| formula | space group | system | theory | remark | electron effective mass m* [mₑ] |
|---|---|---|---|---|---|
| K2ClBr | P4/mmm | at 4.5 GPa | PBE | - | 0.39 |
| B4N3As | P-6m2 | on the lattice of B4N3P | rev-vdW-DF2 | doubtful: the gap is so narrow that the bands may be inverted | 0.09 |
| cadmium zinc sulfide Cd₃ZnS₄ | Pm | +0.5% biaxial strain in the (001) plane | PBE | - | 0.13 |
| LaYAl2O6 | P4/mmm | - | BLYP | - | 0.55 |
| strontium calcium titanium oxide SrCaTi₂O₆ | I4̄2m | +1.6% biaxial strain in the (001) plane | r2SCAN | doubtful | 1.50 |
| ZnTiWO6 | Cm | +1% uniaxial strain along [100] | LDA | doubtful | 1.51 |
| indium scandium oxide InScO₃ | Cm | - | PBEsol | - | 0.38 |
| LaScS3 | Pnma | -0.75% biaxial strain in the (010) plane | PBEsol | - | 0.85 |